MgHgZnTe3 (space group Imm2) (+2% uniaxial strain along [010]) was studied in GGA-PBEsol, where its hole effective mass (harmonic mean over directions) equals 0.165 m_e, its strain energy equals 1.661 meV atom⁻¹ and its uniaxial stress (tension positive) equals 0.864 GPa.
An ultrathin sheet of NbMoS₃Se (in-plane strain: +1%, biaxial) was studied in DFT-LDA, where its electronic density of states near the Fermi level (within about 0.2 eV) equals 0.546 states/eV per atom.
LaNbO4 (space group P-4m2) (on the lattice of LuNbO4) was studied in r²SCAN, where its hole effective mass (harmonic mean over directions) equals 1.109 m_e.
AuAgSc2 (space group Fm-3m) was studied in optB88-vdW, where its minimum optical phonon frequency ω_min at the Γ point (imaginary modes negative) equals 61.19 1/cm.
lead iron niobium oxide (Pb₂FeNbO₆) (space group P4/mmm, tetragonal) ((100) plane strained biaxially by -1%) was studied in SevenNet-0 (machine-learned potential), where its volume equals 13.2 Å³ per atom.
vanadium niobium oxide (VNbO₄) (space group Cmmm, orthorhombic) (+2% biaxial (100) strain at constant perpendicular cell length) was studied in AM05, where its net magnetization equals 0.33 μB/atom.
Within r²SCAN, Sn9Pb3O16 (space group C222) is found to have a hole effective mass (harmonic mean over directions) of 0.942 m_e.
monoclinic Ba₂BiTaO₆ was studied in GGA-PBEsol (remark: doubtful: it includes the strain energy of another functional's geometry), where its E_f equals -2.58 eV/atom.
Within PET-OMAD-S+D3(BJ) (machine-learned potential), indium aluminum phosphide (In₂Al₃P₅) (space group Imm2, orthorhombic) ((100) plane strained biaxially by -1%) is found to have a strain energy of 2.073 meV atom⁻¹ and an average in-plane stress (σxx + σyy)/2 (tensile > 0) of -1.522 GPa.
CsCl-type PdLi (space group Pm-3m) (-1% biaxial strain in the (001) plane) was studied in GGA-PBEsol, where its minimum optical phonon frequency ω_min at the Γ point (imaginary modes negative) equals 396.2 1/cm.
Within GGA-PBE, monoclinic In₂Ge₂O₇ is found to have a minimum distance from In to its nearest neighbors of 2.152 Å and a maximum first-shell In–neighbour separation r_max of 2.255 Å.
A sheet of CaZnBr4 was studied in MS2, where its IP equals 7.55 eV.
lithium barium magnesium oxide (Li₂Ba₂Mg₂O₅) (space group P-3m1, trigonal) was studied in MACE-MPA-0 (machine-learned potential), where its bulk elastic modulus equals 86 GPa.
Within PBE+D3(BJ), InVP2Br2 (space group P-6m2) (-1% uniaxial strain along [1-100]) is found to have a calculated band-gap energy of 0.00 eV.
SnSiO4 (space group P2) was studied in SevenNet-l3i5+D3(BJ) (machine-learned potential), where its bulk elastic modulus equals 24 GPa.
Within SevenNet-0 (machine-learned potential), LaLu₂SbO₆ (space group R32, rhombohedral) is found to have a minimum optical phonon frequency ω_min at the Γ point (imaginary modes negative) of -111.4 1/cm.
intermetallic MnFeCo₃Ni₃ (space group P4mm, tetragonal) was studied in MACE-MPA-0 (machine-learned potential) (remark: without LO-TO splitting), where its ω_max(Γ) equals 244 1/cm.
Within GGA-PBEsol, anatase HfO₂ (remark: without LO-TO splitting) is found to have an ω_max(Γ) of 659 1/cm. Experiment gives HfO2 (monoclinic, P21/c) a highest zone-centre phonon of 774 cm⁻¹ (highest Raman-active mode, Raman spectroscopy).
Within RPBE, NbWS₂Se₂ (space group P-6m2, hexagonal) is found to have an electronic density of states near the Fermi level (within about 0.2 eV) of 0.493 states/eV per atom.
scandium zinc aluminum oxide (ScZnAlO₄) (space group R3m, rhombohedral) ((0001) plane strained biaxially by -2.4%) was studied in r²SCAN, where its electron effective mass m* equals 0.45 m_e.
Within GGA-PBE, intermetallic NiFe₅Pt₂ (space group Cmmm, orthorhombic) is found to have a net magnetization of 1.88 μB/atom.
Within PW91, Fe₆GeSi (space group P4/mmm, tetragonal) ((001) plane strained biaxially by -2%) is found to have a calculated band-gap energy of 0.00 eV.
Within GGA-PBEsol, lead tin hafnium oxide (PbSnHf₂O₆) (space group P4/mmm, tetragonal) is found to have a volume of 13.8 Å³ per atom.
Within BLYP, intermetallic SrBi₂ (space group Cmcm, orthorhombic) is found to have a volume of 37.5 Å³ per atom.
Within DFT-LDA, TiNbSi4 (space group Pmma) (-3% biaxial strain in the (001) plane) is found to have an electronic density of states near the Fermi level (within about 0.4 eV) of 0.360 states/eV per atom.
SnSeTe (space group P-3m1, trigonal) was studied in vdW-DF-cx, where its volume equals 29.3 Å³ per atom.
Within r²SCAN, an ultrathin sheet of SnGeBi₄Se₈ (in-plane strain: -1.2%, biaxial) (remark: doubtful) is found to have an IP of 5.80 eV.
Within GGA-PBE, GeSiO4 (space group P21/c) (+2% uniaxial strain along [001]) is found to have a volume of 9.0 Å³ per atom.
WMoSe₂Te₂ (space group P3m1, trigonal) was studied in r2SCAN+D3(BJ), where its volume equals 22.9 Å³ per atom.
Within GGA-PBE, L12 Pd₃Fe is found to have a minimum optical phonon frequency ω_min at the Γ point (imaginary modes negative) of 125.4 1/cm.
Within GGA-PBE, intermetallic PbSn₂ (space group P2, monoclinic) (remark: doubtful: it includes the strain energy of another functional's geometry) is found to have an E_f of 0.09 eV/atom.
Within GGA-PBEsol, CsCNS (space group Pnma, orthorhombic) (remark: doubtful) is found to have a hole effective mass (harmonic mean over directions) of 4.438 m_e.